Computed values

r2SCAN meta-GGA gives Sc2TeS (P63/mmc, hexagonal) a ΔH_f of -1.79 eV per atom.

MS0 predicts that SnMg2Te3 (Immm, orthorhombic) has a ΔH_f of -0.63 eV per atom.

r2SCAN+rVV10 gives TiCu2Co2 (I4/mmm) a ΔH_f of 0.03 eV per atom.

r2SCAN meta-GGA gives InPtMg2Sr (I4mm, tetragonal) a ΔH_f of -0.59 eV per atom.